Calculated properties

[PBEsol] tetragonal LaAgMo2O8 (silver lanthanum molybdate) (#82): frequency of the lowest Γ-point optical mode (negative values denote imaginary frequencies) = 72.08 cm-1, average electronic part of the relative permittivity = 5.049, polarization-averaged long-wavelength refractive index = 2.247, n_e − n_o = -0.039
[PBEsol] hexagonal SrBa2Br6 (#189): frequency of the lowest Γ-point optical mode (negative values denote imaginary frequencies) = 50.74 cm-1, average electronic part of the relative permittivity = 3.934, polarization-averaged long-wavelength refractive index = 1.984, n_e − n_o = -0.041
[HISS] AgTi4 (I4/mmm), +4.5% shear strain between [100] and [001]: frequency of the lowest Γ-point optical mode (negative values denote imaginary frequencies) = 95.39 cm-1
[PBEsol] orthorhombic NbTaK2O6 (#44), +2% biaxial strain in the (010) plane, other dimensions held: frequency of the lowest Γ-point optical mode (negative values denote imaginary frequencies) = 113.4 cm-1, average electronic part of the relative permittivity = 5.156, polarization-averaged long-wavelength refractive index = 2.271; vs experiment: KTa0.5Nb0.5O3 (alloy): refractive index = 2.275 (film, at 488 nm)
[r²SCAN] VPd (Pmma): frequency of the lowest Γ-point optical mode (negative values denote imaginary frequencies) = 63.92 cm-1
[r²SCAN] orthorhombic Bi2CdSr2 (#36): frequency of the lowest Γ-point optical mode (negative values denote imaginary frequencies) = 41.62 cm-1
[HSE03] tetragonal NiPd2Sc3 (#123): frequency of the lowest Γ-point optical mode (negative values denote imaginary frequencies) = 75.39 cm-1
[r2SCAN+D3(BJ)] monoclinic MoW2S6 (#8): frequency of the lowest Γ-point optical mode (negative values denote imaginary frequencies) = 112.3 cm-1
[r²SCAN] AuAg3 (I4/mmm), -3% biaxial strain in the (001) plane, other dimensions held: frequency of the lowest Γ-point optical mode (negative values denote imaginary frequencies) = 104.0 cm-1
[PBEsol] trigonal W2TaHf2N5 (#156): frequency of the lowest Γ-point optical mode (negative values denote imaginary frequencies) = 69.94 cm-1, basal-plane ρ_e-ph at 300 K = 28.19 μΩ cm, c-axis electron-phonon resistivity at 300 K = 144.6 μΩ cm, e-ph coupling constant = 0.328, electronic mean free path at T = 300 K = 6.723 nm
[r²SCAN] monoclinic Ga2Na2SeTe3 (#5): frequency of the lowest Γ-point optical mode (negative values denote imaginary frequencies) = 39.89 cm-1, average electronic part of the relative permittivity = 5.848, polarization-averaged long-wavelength refractive index = 2.418
[MACE-MPA-0 (machine-learned potential)] tetragonal PtRh2Ru (#123): frequency of the lowest Γ-point optical mode (negative values denote imaginary frequencies) = 96.01 cm-1